Computed values

Formula	Space group	System	Functional	Remark	Result
delafossite PdCoO2	R-3m	+1% biaxial strain in the (0001) plane	DFT (LDA)	-	energy relative to the unstrained cell 2.298 meV/atom; mean in-plane stress, positive in tension 4.012 GPa
ZrMoS4	-	2D sheet, in-plane εxx = εyy = +1.2%	GFN1-xTB (tight binding)	-	energy relative to the unstrained cell 3.098 meV/atom; mean in-plane stress, positive in tension 1.146 N/m
aluminum orthoniobate	Imm2, No. 44	biaxial ε∥ = +2%, (001) plane	DFT-PBE	-	energy relative to the unstrained cell 4.532 meV/atom; mean in-plane stress, positive in tension 2.172 GPa
SiGe	C2/m, No. 12	biaxial ε∥ = +1.5%, (100) plane	Tersoff (force field)	-	energy relative to the unstrained cell 5.502 meV/atom; mean in-plane stress, positive in tension 2.701 GPa
gallium monosulfide	R-3m, No. 166	uniaxial [1-100] strain of -3%	PET-MAD-S 1.6+D3(BJ) (machine-learned potential)	-	energy relative to the unstrained cell 6.482 meV/atom; uniaxial stress, positive in tension -3.247 GPa
MnSe	P63/mmc	+2.4% biaxial strain in the (11-20) plane	MACE-MPA-0 (machine-learned potential)	not the ground state	energy relative to the unstrained cell 6.806 meV/atom; mean in-plane stress, positive in tension 2.238 GPa
HfSTe	-	2D sheet, in-plane εxx = εyy = +2.25%	PET-MAD-S 1.6+D3(BJ) (machine-learned potential)	-	energy relative to the unstrained cell 9.639 meV/atom; mean in-plane stress, positive in tension 1.690 N/m
AlGa3O6	R3, No. 146	+1.6% (10-10) biaxial strain, out-of-plane dimension fixed	DFT-PBEsol	-	energy relative to the unstrained cell 6.946 meV/atom; mean in-plane stress, positive in tension 7.593 GPa
In2Ga3AlN6	Cm, No. 8	biaxial ε∥ = -1.5%, (100) plane	GFN1-xTB (tight binding)	-	energy relative to the unstrained cell 3.632 meV/atom; mean in-plane stress, positive in tension -2.807 GPa
AlBN2	P3m1, No. 156	biaxial ε∥ = -1.2%, (0001) plane	SevenNet-l3i5 (machine-learned potential)	-	energy relative to the unstrained cell 3.982 meV/atom; mean in-plane stress, positive in tension -6.551 GPa
Hf4Ti3N7	R-3m	+4.5% uniaxial strain along [0001]	MACE-MPA-0 (machine-learned potential)	-	energy relative to the unstrained cell 20.99 meV/atom; uniaxial stress, positive in tension 13.72 GPa
Sn3GeO8	C2/m, No. 12	+3% (001) biaxial strain, out-of-plane dimension fixed	DFT-PBEsol	-	energy relative to the unstrained cell 27.14 meV/atom; mean in-plane stress, positive in tension 12.32 GPa
ScGa2AlO6	R3, No. 146	biaxial ε∥ = -2%, (0001) plane	DFT-PBEsol	-	energy relative to the unstrained cell 12.02 meV/atom; mean in-plane stress, positive in tension -9.648 GPa
titanium orthosilicate	Cmmm, No. 65	uniaxial [001] strain of +1%	MACE-MPA-0 (machine-learned potential)	-	energy relative to the unstrained cell 1.224 meV/atom; uniaxial stress, positive in tension 4.215 GPa
Ge3SSeTe	P3m1, No. 156	biaxial ε∥ = -0.75%, (11-20) plane	DFT-PBE	-	energy relative to the unstrained cell 0.645 meV/atom; mean in-plane stress, positive in tension -0.572 GPa
InGa4As5	R3m, No. 160	uniaxial [1-100] strain of -1.6%	DFT-PBE	-	energy relative to the unstrained cell 1.904 meV/atom; uniaxial stress, positive in tension -1.476 GPa
Ga7AlN8	Cm	-0.5% uniaxial strain along [010]	MACE-MPA-0+D3(BJ) (machine-learned potential)	-	energy relative to the unstrained cell 0.239 meV/atom; uniaxial stress, positive in tension -1.359 GPa
Sc2InGaO6	R3, No. 146	+1.5% (0001) biaxial strain, out-of-plane dimension fixed	DFT (LDA)	-	energy relative to the unstrained cell 7.692 meV/atom; mean in-plane stress, positive in tension 7.127 GPa
CdZn4Se5	R3m	-1.5% biaxial strain in the (0001) plane	Stillinger-Weber (force field)	-	energy relative to the unstrained cell 4.054 meV/atom; mean in-plane stress, positive in tension -1.796 GPa
Mg3ZnO4	Pm-3m, No. 221	-4.5% uniaxial deformation along [111], cell otherwise fixed	PET-OMat-S (machine-learned potential)	-	energy relative to the unstrained cell 20.59 meV/atom; uniaxial stress, positive in tension -15.27 GPa
AuCu2	P-3m1, No. 164	uniaxial [0001] strain of -3%	EAM (force field)	-	energy relative to the unstrained cell 8.473 meV/atom; uniaxial stress, positive in tension -6.833 GPa
CuMnSb	I-4m2, No. 119	uniaxial [001] strain of +2%	PET-OMat-S (machine-learned potential)	-	energy relative to the unstrained cell 1.064 meV/atom; uniaxial stress, positive in tension 0.884 GPa
Zn2TeSe	P-4m2, No. 115	biaxial ε∥ = +0.5%, (100) plane	Stillinger-Weber (force field)	-	energy relative to the unstrained cell 0.518 meV/atom; mean in-plane stress, positive in tension 0.591 GPa
PdPtTe2	Pmmm, No. 47	+3% uniaxial deformation along [001], cell otherwise fixed	PET-OMat-S (machine-learned potential)	-	energy relative to the unstrained cell 11.14 meV/atom; uniaxial stress, positive in tension 4.154 GPa